Simulation summary

According to r2SCAN meta-GGA, one F atom captured by the Ta monovacancy in hexagonal TaB₂ (P6/mmm) (1-fold B-coordinated F, matrix B moved away from the lattice positions) (remark: the real crystal is probably full of vacancies, unlike this ideal one) has a closest F-B contact of 1.37 Å, a distance from F to the nearest ideal Ta lattice site (vacant) of 0.03 Å and a shortest F–V_B distance of 2.4 Å.
At the DFT (PBEsol) level, Cl substituting for Co at the Σ3 (112)[1-10] symmetric tilt grain boundary in fluorite CoSi2 (0.96 solute atoms per nm²) (remark: not checked against measurements) shows a segregation energy at the most favourable site relative to the corresponding bulk CoSi₂ site, negative if bound of -0.46 eV.
According to r2SCAN on HSE06 geometries, Co_{C} in diamond (C) (charge -2, spin 3/2, about Td symmetry, nucleus: Co with 4 C at 1.78 Å, part of the defect and with the most spin) has a site spin magnetisation (Voronoi-cell integration) of 1.805 electrons.
At the PBEsol ΔSCF on r2SCAN geometries level, the Be_{Ga}–In_{Ga} pair in monoclinic Ga₂O₃ (charge -1, on the Ga site with 4 O at 1.84 to 1.87 Å and the Ga site with 6 O at 1.94 to 2.07 Å, atom: Be with 4 O at 1.65 to 1.80 Å, part of the defect) (remark: such values missed their lab check, which had only other elements) shows a Be 1s core-level binding energy shift relative to substitutional Be on the Ga site in charge state -1 of -0.06 eV.
According to r2SCAN meta-GGA, cleavage fracture on (112̄0) planes in trigonal Ni₂Al₃ (P3̄m1) (Ni2Al3-type, both surfaces terminated by Ni and Al, cut at an interlayer spacing of 2.00 Å) has a cleavage stress σ at an opening of 0.15 Å (unrelaxed) of 14.2 GPa, a cleavage stress σ at an opening of 0.3 Å (unrelaxed) of 22.0 GPa, a cleavage stress σ at an opening of 0.45 Å (unrelaxed) of 25.8 GPa, a cleavage stress σ at an opening of 0.55 Å (unrelaxed) of 26.4 GPa, a cleavage stress σ at an opening of 0.6 Å (unrelaxed) of 26.2 GPa and a cleavage stress σ at an opening of 0.8 Å (unrelaxed) of 24.6 GPa.
At the RPBE level, hexagonal TiB₂ (P6/mmm) (structure type AlB₂, tensile axis ∥ [101̄0], other σ_ij = 0) shows a σ_true at 15% tensile strain of 50.6 GPa, a σ_true at 16.2% tensile strain of 50.2 GPa and a σ_true at 17.5% tensile strain of 49.0 GPa.
At the r2SCAN meta-GGA level, the Te_{Si}–Te_{Si} pair in diamond cubic Si (total spin moment of 1 μB in the +1 charge state and 0 μB in the 0 charge state) (remark: depends on the cell's size; such energies were too low in their lab check) shows a classical (Franck-Condon) emission energy for radiative electron capture at charge +1 of 0.05 eV, a vertical photoionization energy for electron emission from charge state 0 of 0.08 eV, an E_em for hole capture at q = 0 (vertical, if radiative) of 0.70 eV and a vertical optical transition energy for hole ionization at q = +1 of 0.72 eV.
According to HSE06-D3(BJ)//r2SCAN+rVV10, the etch step *HfBr + HBr(g) → *HfBr-Br + H (on 1 O), where Br is shared with Hf (HBr splitting its H-Br bond; once the site has reacted with 1 HBr) on adsorbate-free m-HfO₂(1̄11) (periodic surface cell, 1.31 nm² in area) (remark: not checked against measurements) has an E_ads before reaction (negative = bound) of -0.81 eV.
At the HSE06 ΔSCF level, a Zn atom (bonded to 2 O at 1.96 to 2.09 Å and 1 Ga at 2.38 Å; 1.7 Å from the defect's centre; 0.1 Å into the amorphous Al2O3 from the interface) at an O vacancy (charge 0; 1.0 Å into the amorphous InGaZn4O7 from the interface) in a stack of non-crystalline Al₂O₃ layer over a non-crystalline InGaZn₄O₇ underlayer (remark: atoms' shifts narrowly missed their lab check; one small model of the interface; includes a wider rearrangement of the stack; atoms move off their sites) shows an E_B(Zn 2p, with defect) − E_B(Zn 2p, same atom without defect) of 0.21 eV.
According to HSE06 on r2SCAN geometries, an In atom (bonded to 6 O; 3.63 Å from the defect) at interstitial H (charge -1; as H on metal; nearest metals In at 1.9 Å, In at 2.0 Å, Ga at 3.2 Å, Ga at 3.2 Å and In at 3.5 Å) in amorphous indium gallium oxide with an atomic In:Ga ratio of 1:2 (remark: such values missed their lab check, which had only other elements; a learned potential made the glass; usually not the lowest form at this charge; includes a lasting rearrangement of the glass) has a ¹¹⁵In NMR quadrupolar coupling parameter C_Q of -175 MHz.
At the r2SCAN meta-GGA level, an ordered alloy formed by replacing 1 out of every 16 Ru atoms with Ir in Ru (P6₃/mmc) (Ru₁₅Ir (P6̄m2), uncharged cell, stretched in the [0001] direction with all other strains free to relax) shows a transverse strain along [21̄1̄0] at 11% tensile strain of -1.9 %, a transverse strain along [21̄1̄0] at 12.5% tensile strain of -2.1 % and a transverse strain along [21̄1̄0] at 15% tensile strain of -2.6 %.
At the TASK on r2SCAN geometries level, InP (F-43m) with Mn on 3.12% of the In sites (6.1×10²⁰ cm⁻³) (periodic array of neutral dopants, at the undoped r2SCAN+rVV10 lattice, site symmetry -43m, no spin-orbit coupling) (remark: not checked against measurements) shows a majority-spin VB edge shift (doped − undoped), lowest split level of -0.537 eV, a majority-spin VB edge spectral weight in the lowest split component of 13 %, a doping-induced shift of the second-lowest level of the split valence band edge (majority spin) of 0.220 eV and a host VBM character of the second-lowest VBM-derived majority-spin level of 85 %.
According to r2SCAN-D4//ωB97X-D3(BJ), the product complex of the gas-phase ligand exchange Cu(dmap)2 + Al(CH3)3 → Cu(dmap)(CH3) + Al(dmap)(CH3)2 (doublet; dmap: 1-dimethylamino-2-propoxide) (remark: not checked against measurements) has an enthalpy at 298 K with respect to the infinitely separated reactants of -224.9 kJ mol⁻¹.
According to optB86b-vdW on r2SCAN geometries, Al vacancy (v_{Al}) diffusion in cubic OsAl (Pm3̄m) (self-diffusion, element-rich limits from the pure elements or the onset of spontaneous vacancy formation, other compounds neglected) (remark: the same calculation in r2SCAN missed its lab check; diffusion in real samples may be far faster) has an Os-rich activation energy for diffusion via equilibrium vacancies of 5.75 eV and an Al-rich activation energy for diffusion via equilibrium vacancies of 6.48 eV.
According to PBEsol on HSE06 geometries, the Sc_{Si}–v_{C} pair in 4H-SiC (4H polytype, charge 0, spin 1/2, on the hexagonal site of C and the quasi-cubic site of Si, about Cs symmetry, nucleus: C with 4 Si at 1.88 to 1.92 Å and 1 Sc at 2.91 Å, 1.88 Å from the atom with the most spin) has an isotropic HFCC for ¹³C of 28.4 MHz, a ¹³C anisotropic hyperfine parameter b (A∥ = a + 2b) of 5.92 MHz and a site spin magnetisation (Voronoi-cell integration) of 0.064 electrons.
According to RPBE on rescaled r2SCAN geometries, P trapped at a vacancy of Co in CoSi (P213) (remark: not checked against measurements) has a common logarithm of the vacancy content per matrix atom that puts half of the P in P–vacancy complexes at 100 °C of -41.8, a common logarithm of the vacancy content per matrix atom that puts half of the P in P–vacancy complexes at 400 °C of -23.1 and a common logarithm of the vacancy content per matrix atom that puts half of the P in P–vacancy complexes at 800 °C of -14.5.
According to CCSD(T)//ωB97X-D3(BJ), the gas-phase protolysis Si(CH3)2(N(CH3)2)(NH2) + NH3 → Si(CH3)(N(CH3)2)(NH2)2 + CH4 has a heat of reaction ΔH at 298 K of -69.5 kJ mol⁻¹.
At the r2SCAN meta-GGA level, the Ca_{Zr}–N_{O} pair in monoclinic ZrO₂ (+3 charge state, on the oxygen site with 3 zirconium neighbors between 2.05 and 2.16 Å) shows a Bader atomic charge at a single O site (distance to defect centre: 1.3 Å) of -0.70 e, a Bader atomic charge at a single O site (distance to defect centre: 2.0 Å) of -1.37 e, a Bader atomic charge at a single O site (distance to defect centre: 2.5 Å) of -1.30 e, a Bader atomic charge at a single Zr site (distance to defect centre: 2.5 Å) of 2.63 e, a Bader atomic charge at a single O site (distance to defect centre: 2.9 Å) of -0.76 e and a Bader atomic charge at a single O site (distance to defect centre: 3.0 Å) of -1.35 e.
According to ωB97M-V/C-PCM//B3LYP-D4, the cleavage of the Si–O bond by aqueous HF₂⁻ in the Si(OH)₃-OSi(OSiH₃)₃ cluster model of SiO₂ (3 additional explicit water molecules, 1 M etchant, associative mechanism) (remark: this method missed its lab check; in ωB97M-V/SMD it lies below a neighboring minimum, so is no barrier from that side) has a Gibbs energy ΔG of transition state 2 (transfer of hydrogen) relative to the infinitely separated reactants at 25 °C of 28.4 kJ mol⁻¹.
At the DD-PBE0 on HSE06 geometries level, the F_{O}–v_{O} pair in A-type La₂O₃ (charge -3, spin 1, on the O site with 6 La at a mean 2.73 Å and the O site with 4 La at a mean 2.39 Å, about C1 symmetry) (remark: the ground state is unsure) shows a summed spin population Σρ(F) of 0.07 electrons, a summed spin population Σρ(La) of 1.30 electrons and a summed spin population Σρ(O) of 0.63 electrons.
At the PBE0-D3(BJ)/SMD//B3LYP-D4 level, Si–H bond cleavage by water, assisted by aqueous H₃PO₄, in Si(SiH₃)F₂-H (a cluster model of Si) (3 additional explicit water molecules, 1 M etchant, associative mechanism) (remark: this method missed its lab check) shows a relative Gibbs energy of the pre-reactive complex (25 °C, separated reactants as zero) of 15.9 kJ mol⁻¹, a G_rel of the Si–O bond-forming, H-transfer transition state TS1 (25 °C, zero at separated reactants) of 50.3 kJ mol⁻¹, a ΔG(separated reactants → intermediate adduct) at 25 °C of 31.3 kJ mol⁻¹, a free energy of the second transition state (Si–H bond breaking and hydrogen transfer) with respect to the isolated reactants at 25 °C of 58.0 kJ mol⁻¹ and a Gibbs free energy change from the separated reactants to the product complex at 25 °C of -69.3 kJ mol⁻¹.
At the PBEsol on HSE06 geometries level, an O vacancy (charge +2; 5.5 Å into the amorphous InGaZn4O7 from the interface; nearest its centre are Zn at 2.2 Å, In at 2.4 Å and O at 2.5 Å) in a stack of non-crystalline HfO₂ layer over a non-crystalline InGaZn₄O₇ underlayer (remark: atoms' shifts narrowly missed their lab check; one small model of the interface; includes a wider rearrangement of the stack) shows a defect-induced initial-state Zn 2p binding-energy shift for one atom 3.4 Å from the defect center (higher-valued of 2 site types at that distance) of 0.54 eV, a defect-induced initial-state O 1s binding-energy shift for one atom 3.5 Å from the defect center (lower-valued of 2 site types at that distance) of 0.13 eV, a defect-induced O 1s BE shift without final-state effects (mean of 2 atoms 3.5 Å from the defect center, higher signed value of the 2 site types there) of 0.39 eV and a defect-induced initial-state O 1s core-level shift for one atom 3.6 Å from the defect center of 0.75 eV.
At the ωB97M-V/SMD//B3LYP-D4 with no outer waters level, [Zr(C₄H₅NO₄)(OH)₂(H₂O)₂](aq) (pentagonal bipyramidal, singlet, ligand bound by 1 amine N and 2 carboxyl O; ligand, in any protonation state: iminodiacetate) shows a minimum Wiberg bond order between Zr and a carboxyl O of the ligand of 0.45, a highest WBI among the bonds from Zr to the ligand's carboxyl O atoms of 0.48, a Zr–N(amine) Wiberg bond index of 0.34, a smallest Zr–O(hydroxide) Wiberg bond index (WBI) of 0.79, a max. WBI(Zr–OH) of 0.92 and a WBI_min(Zr–OH2) of 0.28.
According to RPBE//rev-vdW-DF2, the reaction SiCl4* → SiCl3* + Cl* on Ni/Si-terminated NiSi(111) precovered with 1.9 Me-amd per nm² (1.54 nm² cell, Me-amd: N,N'-dimethylacetamidinate) (remark: the search may have missed a lower arrangement of the layer; the saddle is mainly another motion than the bond's breaking; the reactant is unbound in this method, so this means little) has a barrier height from the adsorbed reactant to the transition state of 0.70 eV.